First-principles data

formula  case  method  remark  result
Cu(111) (clean surface)  tris(tert-butoxy)(hydroxy)silane adsorbed, 1.48 nm² surface unit cell, gas-phase pressure of 10 Pa  transition-state theory on rev-vdW-DF2//r2SCAN+rVV10  this method missed its lab check on desorption  common logarithm of the fraction of sites occupied by the intact molecule at equilibrium at 250 °C, disregarding reactions -5.7
amorphous RuO$_{2}$ film on Ru(0001) bearing 3.8 OH/nm² (model of the native oxide on Ru)  MoCl5 adsorbed on a full inhibitor layer of butanethiol (bound by BuSH + OH* → C4H9S* + H2O; 3.8 per nm²), less one molecule per cell,, 1.57 nm² surface unit cell, gas-phase pressure of 10 Pa  transition-state theory on optB88-vdW//r2SCAN+rVV10  not checked against measurements; it binds more strongly between the inhibitors; its electronic state is in doubt; one patch of a glass that a learned potential made; rates may be too high at low temperature; the adsorbed precursor is ionized, so this holds only at about one per cell; the reference layer relaxed to a lower form; with estimated vibrations  common logarithm of the fraction of sites occupied by the intact molecule at equilibrium at 400 °C, disregarding reactions -4.6
amorphous Si3N4 with 4.3 NH2 and 4.3 NH per nm²  triisobutylaluminium adsorbed, 2.33 nm² cell, gas at 10 Pa  transition-state theory on rev-vdW-DF2//r2SCAN+rVV10  not checked against measurements; one patch of a glass that a learned potential made; the slab has a lower form  common logarithm of the fraction of sites occupied by the intact molecule at equilibrium at 250 °C, disregarding reactions -0.1
monoclinic HfO$_{2}$(001) after amination to coverages of 3.8 nm⁻² bridging NH$_{2}$ and 3.8 nm⁻² bridging OH  MoO2Cl2 adsorbed on a full inhibitor layer of aniline (bound by aniline + NH2* → C6H6N* + NH3; 3.8 per nm²), less one molecule per cell,, 1.06 nm² surface unit cell, gas-phase pressure of 10 Pa  transition-state theory on optB88-vdW//r2SCAN+rVV10  not checked against measurements; the slab has a lower form; with estimated vibrations  common logarithm of the fraction of sites occupied by the intact molecule at equilibrium at 400 °C, disregarding reactions -4.2
bare TiC(100)  tetrakis(ethylmethylamido)hafnium adsorbed, 1.21 nm² cell, gas at 10 Pa  transition-state theory on optB88-vdW//r2SCAN+rVV10  not checked against measurements; crowded by its periodic images  common logarithm of the fraction of sites occupied by the intact molecule at equilibrium at 250 °C, disregarding reactions 0.0
Ru(0001) (clean surface)  dicobalt hexacarbonyl tert-butylacetylene adsorbed on a full inhibitor layer of butanethiol (bound by BuSH → C4H9S* + ½ H2; 5.7 per nm²), 1.57 nm² surface unit cell, gas-phase pressure of 10 Pa  transition-state theory on rev-vdW-DF2//r2SCAN+rVV10  not checked against measurements; with estimated vibrations  common logarithm of the fraction of sites occupied by the intact molecule at equilibrium at 250 °C, disregarding reactions -10.1
TiN(111), with a full layer of O in the places of the next N, and H on one O in three  H2 adsorbed on a full inhibitor layer of trimethoxy(propyl)silane (bound by Si(nPr)(OMe)3 + H* → SiC5H13O2* + CH4O; 1.8 per nm²), 1.62 nm² cell, gas at 10 Pa  transition-state theory on r2SCAN+rVV10  this method missed its lab check on layers' densities and losses  common logarithm of the fraction of sites occupied by the intact molecule at equilibrium at 250 °C, disregarding reactions -7.5
uncovered cubic TaN(100) in a distorted form  tetrakis(ethylmethylamido)hafnium adsorbed, 1.54 nm² surface unit cell, gas-phase pressure of 10 Pa  transition-state theory on rev-vdW-DF2//r2SCAN+rVV10  not checked against measurements; a structure isn't fully relaxed; its electronic state is in doubt; the ideal slab's distortion is peculiar to this cell  common logarithm of the fraction of sites occupied by the intact molecule at equilibrium at 250 °C, disregarding reactions 0.0
W(110) (clean surface)  dimethylbis(methylcyclopentadienyl)hafnium adsorbed on a full inhibitor layer of acetic acid (bound by AcOH → C2H3O2* + ½ H2; 7.4 per nm²), 1.48 nm² surface unit cell, gas-phase pressure of 10 Pa  transition-state theory on rev-vdW-DF2//r2SCAN+rVV10  not checked against measurements; its electronic state is in doubt; with estimated vibrations  common logarithm of the fraction of sites occupied by the intact molecule at equilibrium at 250 °C, disregarding reactions -11.6
a-SiO$_{2}$ (4.1 OH/nm²)  tris(cyclopentadienyl)lanthanum adsorbed on a full inhibitor layer of (dimethylamino)trimethylsilane (bound by SiMe3(NMe2) + H* → SiC3H9* + C2H7N; 2.8 per nm²), 1.45 nm² surface unit cell, gas-phase pressure of 10 Pa  transition-state theory on optB88-vdW//r2SCAN+rVV10  not checked against measurements; one patch of a glass that a learned potential made; the slab has a lower form; with estimated vibrations  common logarithm of the fraction of sites occupied by the intact molecule at equilibrium at 250 °C, disregarding reactions -3.9
Co(0001) (clean surface)  tris(acetylacetonato)ruthenium adsorbed, 1.47 nm² surface unit cell, gas-phase pressure of 10 Pa  transition-state theory on r2SCAN+rVV10  crowded by its periodic images; the adsorbed molecule has a nearly broken bond  common logarithm of the fraction of sites occupied by the intact molecule at equilibrium at 250 °C, disregarding reactions 0.0
Pt(111) (clean surface)  MoCl5 adsorbed on a full inhibitor layer of butanethiol (bound by BuSH → C4H9S* + ½ H2; 5.4 per nm²), 1.67 nm² surface unit cell, gas-phase pressure of 10 Pa  transition-state theory on optB88-vdW//r2SCAN+rVV10  not checked against measurements; each molecule is taken to wait as the bound ion; the adsorbed precursor is ionized, so this holds only at about one per cell; with estimated vibrations  common logarithm of the fraction of sites occupied by the intact molecule at equilibrium at 400 °C, disregarding reactions -3.5
wurtzite CoO(0001) with 5.7 bridging OH per nm² (a model of cobalt's native oxide)  H2 adsorbed on a full inhibitor layer of bis(dimethylamino)dimethylsilane (bound by SiMe2(NMe2)2 + H* → SiC4H12N* + C2H7N; 2.8 per nm²), 1.40 nm² cell, gas at 10 Pa  transition-state theory on HSE06-D3(BJ)//r2SCAN+rVV10  r2SCAN+rVV10 missed its lab check on layers' densities and losses  common logarithm of the fraction of sites occupied by the intact molecule at equilibrium at 250 °C, disregarding reactions -6.6
Si(110), with one H on each top Si atom  Ge2H6 adsorbed, 1.25 nm² cell, gas at 10 Pa  transition-state theory on rev-vdW-DF2//r2SCAN+rVV10  not checked against measurements  common logarithm of the fraction of sites occupied by the intact molecule at equilibrium at 250 °C, disregarding reactions -9.7
Si0.5Ge0.5(100)-(2×1), with one H on each dimer atom  RuO4 adsorbed, 1.22 nm² cell, gas at 10 Pa  transition-state theory on rev-vdW-DF2//r2SCAN+rVV10  not checked against measurements; a lower, reacted state exists; one random arrangement of the alloy  common logarithm of the fraction of sites occupied by the intact molecule at equilibrium at 250 °C, disregarding reactions -7.9
Mo native oxide, modeled as a-MoO$_{3}$ with 4.1 OH/nm²  bis(ethylcyclopentadienyl)ruthenium adsorbed on a full inhibitor layer of pyridine (bound by pyridine → C5H4N* + H*; 2.0 per nm²), less one molecule per cell,, 1.46 nm² surface unit cell, gas-phase pressure of 10 Pa  transition-state theory on r2SCAN+rVV10  not checked against measurements; one patch of a glass that a learned potential made; with estimated vibrations  common logarithm of the fraction of sites occupied by the intact molecule at equilibrium at 250 °C, disregarding reactions -5.7